Within HSE06 ΔSCF on r²SCAN+rVV10 geometries, an N atom (in a molecule with no bond to the surface; bonded to 2 C and Zr; one of 3 alike) of intact adsorbed ZrCp(NMe2)3 on α-cristobalite SiO2(101) with 2.4 OSiMe3 and 2.4 OH per nm² (coverage 0.61 per nm²) (remark: its lab check passed, but had no case like this; one of several forms of this termination) is found to have a BE(N 1s) relative to E_vac of the surface prior to adsorption (single-line experimental calibration) of 402.07 eV.

A surface N atom (bonded to 2 Si, and to Ni of the adsorbate; 1.5 Å below the adsorbate-free surface's top heavy atom) beside the adsorbed product of the step N-H* + NiCp2 → N-Ni(C5H5)* + CpH on β-Si3N4(0001) slab terminated by 6.0 NH2 and 6.0 NH per square nanometer of surface (coverage 0.67 per nm²) was studied in r²SCAN ΔSCF on r²SCAN+rVV10 geometries (remark: its lab check passed, but had no case like this; the product may have lower forms), where its BE(N 1s) relative to E_vac of the surface prior to adsorption (single-line experimental calibration) equals 399.47 eV, its N 1s relative binding energy (substrate line set to zero) equals -0.95 eV, its N 1s core-level shift excluding final-state screening, relative to the same line of the substrate equals -0.63 eV and its relaxation contribution to the N 1s chemical shift with respect to the substrate peak equals -0.32 eV.

An N atom (in C10H24N3W; bonded to C and W) of the adsorbed product of the step W(NtBu)2(NMe2)2 → W(NtBu)2(NMe2)* + NMe2* on bare TiN(100) (coverage 0.86 per nm²) was studied in RPBE ΔSCF on r²SCAN+rVV10 geometries (remark: its lab check passed, but had no case like this; the product may have lower forms), where its N 1s core-level binding energy (CLBE, Fermi-level reference, aligned to one measured peak) equals 397.42 eV and its N 1s relative binding energy (substrate line set to zero) equals 0.20 eV.

Within HSE06 ΔSCF on r²SCAN+rVV10 geometries, an N atom (in C16H41HfN4; bonded to 2 C and Hf; N-C 1.45 to 1.46 Å, N-Hf 2.06 Å; one of 2 alike) of reacted Hf(NEt2)4 (turned into C16H41HfN4 (with H from the slab, on O)) on (-111)-oriented monoclinic ZrO2 after surface hydroxylation (4.5 × 10¹⁴ OH/cm² in bridging sites) (coverage 0.56 per nm²) (remark: its lab check passed, but had no case like this; other products may be lower) is found to have a BE(N 1s) relative to E_vac of the surface prior to adsorption (single-line experimental calibration) of 401.91 eV.

Within RPBE ΔSCF on r²SCAN+rVV10 geometries, an N atom (in C10H24N3W; bonded to C and W, and to 2 Mo of the surface) of reacted W(NtBu)2(NMe2)2 (split into C10H24N3W (on Mo) and C2H6N (on Mo)) on clean Mo(110) (coverage 0.65 per nm²) (remark: its lab check passed, but had no case like this; other products may be lower) is found to have a N 1s core-level binding energy (CLBE, Fermi-level reference, aligned to one measured peak) of 397.70 eV.

A surface N atom (bonded to 5 Ta, and to In of the adsorbate; 0.6 Å below the adsorbate-free surface's top heavy atom) beside intact adsorbed InMe3 on bare cubic TaN(100), distorted (coverage 0.65 per nm²) was studied in r²SCAN ΔSCF on r²SCAN+rVV10 geometries (remark: its lab check passed, but had no case like this; the thin slab distorts; the surface is metastable, as it has a lower form; the slab is probably too thin, so it may be 0.4 eV off; at best metastable, as a reacted form is lower), where its N 1s core-level binding energy (CLBE, Fermi-level reference, aligned to one measured peak) equals 397.57 eV, its N 1s relative binding energy (substrate line set to zero) equals -0.85 eV, its N 1s core-level shift excluding final-state screening, relative to the same line of the substrate equals -0.77 eV and its relaxation contribution to the N 1s chemical shift with respect to the substrate peak equals -0.08 eV.

An N atom (in C6H18N3Zr; bonded to 2 C and Zr; one of 2 alike) of the adsorbed product of the step O-H* + Zr(NMe2)4 → O-Zr(NMe2)3* + HNMe2 on chlorinated α-Al2O3(0001), with 5.1 terminal Cl and 5.1 bridging OH per nm² (coverage 0.73 per nm²) was studied in PBEsol ΔSCF on r²SCAN+rVV10 geometries (remark: its lab check passed, but had no case like this; the product may have lower forms), where its BE(N 1s) relative to E_vac of the surface prior to adsorption (single-line experimental calibration) equals 405.00 eV.

An N atom (bonded to 2 C and Si, and to Hf of the surface) of intact adsorbed SiMe2(NMe2)2 on bare monoclinic HfO2(001) (coverage 0.95 per nm²) was studied in HSE06 ΔSCF on r²SCAN+rVV10 geometries (remark: its lab check passed, but had no case like this; the surface is metastable, as it has a lower form; a bond of the surface opens), where its BE(N 1s) relative to E_vac of the surface prior to adsorption (single-line experimental calibration) equals 405.10 eV.

An N atom (in C8H24N4Ta; bonded to 2 C and Ta; accepting an H bond from O; one of 4 alike) of the adsorbed product of the step O-H* + Ta(NMe2)5 → O-Ta(NMe2)4* + HNMe2 on hydroxylated hexagonal La2O3(0001) (10.0 OH/nm²) (coverage 0.83 per nm²) was studied in HSE06 ΔSCF on r²SCAN+rVV10 geometries (remark: its lab check passed, but had no case like this; one of several forms of this termination; the surface is metastable, as it has a lower form; the product may have lower forms; a little less sure, as it converged slowly), where its BE(N 1s) relative to E_vac of the surface prior to adsorption (single-line experimental calibration) equals 401.30 eV.

Within HSE06 ΔSCF on r²SCAN+rVV10 geometries, a surface N atom (bonded to 2 H and Si, and to In of the adsorbate; 0.1 Å below the adsorbate-free surface's top heavy atom) beside the adsorbed product of the step N-H* + InMe3 → N-InMe2* + CH4 on Si(100)-(2×1) with every dimer capped by one NH2 and one H, the NH2 groups aligned on one side of the row (coverage 0.85 per nm²) (remark: its lab check passed, but had no case like this; the product may have lower forms) is found to have a BE(N 1s) relative to E_vac of the surface prior to adsorption (single-line experimental calibration) of 403.35 eV.

Within RPBE ΔSCF on r²SCAN+rVV10 geometries, an N atom (in C6H18HfN3; bonded to 2 C and Hf, and to Ta of the surface; one of 2 alike) of the adsorbed product of the step Hf(NMe2)4 → Hf(NMe2)3* + NMe2* on clean Ta(110) (coverage 0.81 per nm²) (remark: its lab check passed, but had no case like this; the product may have lower forms) is found to have a N 1s core-level binding energy (CLBE, Fermi-level reference, aligned to one measured peak) of 398.71 eV.

Within HSE06 ΔSCF on r²SCAN+rVV10 geometries, an N atom (bonded to 2 C and W, and to Mg of the surface; one of 2 alike) of intact adsorbed W(NtBu)2(NMe2)2 on clean MgO(100) (coverage 0.57 per nm²) (remark: its lab check passed, but had no case like this) is found to have a BE(N 1s) relative to E_vac of the surface prior to adsorption (single-line experimental calibration) of 402.43 eV.